La5SSb4 (I4/m) was studied in r2SCAN+rVV10, where its B0 equals 61 GPa.
La8PdAs3Te4 (R-3m) was studied in r2SCAN+rVV10, where its minimum lanthanum–palladium bond distance d_min equals 3.03 angstrom, its minimum lanthanum–arsenic bond distance d_min equals 3.05 angstrom and its minimum lanthanum–tellurium bond distance d_min equals 3.27 angstrom.
IK2Na2O6 (C2/m) was studied in r2SCAN meta-GGA, where its hole mass along an axis tilted 13° from [10−1] equals 13 m0, its hole mass along the b-axis equals 20 m0 and its hole mass along an axis tilted 9° from [101] equals 31 m0.
Within r2SCAN meta-GGA, Ca3Si4Zn4 (Immm) is found to have an atomic volume of 18.7 Å^3/atom.
Within r2SCAN meta-GGA, Ca2Au5Si (I4mm) is found to have a ⟨ε2^inter⟩ (800–2500 nm) of 45.
Within r2SCAN meta-GGA, CaCu4Y (Immm) is found to have a mean Ca Bader volume of 13.7 Å³, a mean Y Bader volume of 16.3 Å³ and a mean Cu Bader volume of 20.6 Å³.
Within r2SCAN meta-GGA, CSbSc2 (P6_3/mmc) is found to have a L* (CIELAB colour) of 77, a color coordinate a* of 0.00, a yellowness (b*) of 3 and a C* (CIELAB color) of 3.
Within r2SCAN meta-GGA, Mn4CrSe8 (R-3m) is found to have a principal EFG component Vzz at the Cr site of -0.36 ×10²¹ V/m², an EFG asymmetry parameter η at the Cr site of 0.00, a magnitude of e²qQ/h at the Cr site of 1.29 MHz and a highest zero-field quadrupole resonance frequency of the Cr nuclei of 0.647 MHz.